PET-OMat-S (machine-learned potential) predicts that Ca2Sb2Te5 (P-3m1) (remark: doubtful: it includes the strain energy of another functional's geometry) has a formation enthalpy of -0.76 eV atom⁻¹. GGA-PBE predicts that AuLaSrSi₃ (#38) (remark: doubtful: it includes the strain energy of another functional's geometry) has a formation enthalpy of -0.66 eV atom⁻¹. GGA-PBE gives SnGeO4 (I-4) a formation enthalpy of -1.47 eV atom⁻¹. PET-OMat-S (machine-learned potential) predicts that In₅YN₆ (#12) has a formation enthalpy of -0.09 eV atom⁻¹. GGA-PBE gives GaIn6P7 (R3m) (remark: doubtful: it includes the strain energy of another functional's geometry) a formation enthalpy of -0.23 eV atom⁻¹. GGA-PBE predicts that Sn₃NiHoSb (#65) has a formation enthalpy of -0.34 eV atom⁻¹. MACE-MPA-0 (machine-learned potential) predicts that NiIr₃Si₈ (#47) has a formation enthalpy of -0.48 eV atom⁻¹. MACE-MPA-0+D3(BJ) (machine-learned potential) predicts that In₆P₃As₂Sb (#156) has a formation enthalpy of -0.13 eV atom⁻¹. r2SCAN+rVV10 gives ZnIn2SnO6 (P-6m2) (remark: doubtful: it includes the strain energy of another functional's geometry) a formation enthalpy of -1.71 eV atom⁻¹. r2SCAN+rVV10 predicts that Ta₃WSTe₇ (#6) has a formation enthalpy of -0.37 eV atom⁻¹. GGA-PBEsol gives Li₄Au₂GePb (#160) a formation enthalpy of -0.44 eV atom⁻¹. vdW-DF-cx gives TaTe₂ (#194) (remark: doubtful: it includes the strain energy of another functional's geometry) a formation enthalpy of -0.32 eV atom⁻¹.